When the reaction O-SiHCl2* + H2 → O-SiH2Cl* + HCl (co-reactant's ligand exchange; following O-H* + SiHCl3 → O-SiHCl2* + HCl; the grafted Si is bonded to one O of the surface) on α-cristobalite SiO2(101) with a single-silanol surface concentration of 4.9 × 10¹⁴ cm⁻² (1.63 nm² cell) is calculated with transition-state theory on HSE06-D3(BJ)//r2SCAN+rVV10 with a CCSD(T) cluster correction (remark: r2SCAN+rVV10 missed its lab check on barriers), the log10 of the gas-surface reaction rate per available site (s⁻¹) at a reactant partial pressure of 1 Torr and 100 °C is -27.1, the log10 of the gas-surface reaction rate per available site (s⁻¹) at a reactant partial pressure of 1 Torr and 200 °C is -20.5, the log10 of the gas-surface reaction rate per available site (s⁻¹) at a reactant partial pressure of 1 Torr and 300 °C is -16.2 and the log10 of the gas-surface reaction rate per available site (s⁻¹) at a reactant partial pressure of 1 Torr and 400 °C is -13.2.
We ran transition-state theory on HSE06-D3(BJ)//r2SCAN+rVV10 with a ωB97M-V cluster correction on the etch step (*Si)2(*SiH)SiI + I2(g) → (*Si)(*SiH)SiI2 + *SiI (I2 breaking the Si-Si back bond) on H-terminated Si(100)-(2×1) (one H per dimer atom) (1.18 nm² cell) (remark: r2SCAN+rVV10 missed its lab check on barriers; a lower path may exist) and found that its log10 of the forward rate per vacant site (s⁻¹) from the gas at a reactant partial pressure of 1 Torr and 25 °C is -20.1, its log10 of the forward rate per vacant site (s⁻¹) from the gas at a reactant partial pressure of 1 Torr and 250 °C is -10.8, its log10 of the forward rate per vacant site (s⁻¹) from the gas at a reactant partial pressure of 1 Torr and 600 °C is -5.7, its base-10 logarithm of the first-order rate constant in s⁻¹ for reaction of the adsorbed reactant at 25 °C is -16.4, its base-10 logarithm of the first-order rate constant in s⁻¹ for reaction of the adsorbed reactant at 250 °C is -4.1 and its base-10 logarithm of the first-order rate constant in s⁻¹ for reaction of the adsorbed reactant at 600 °C is 2.4.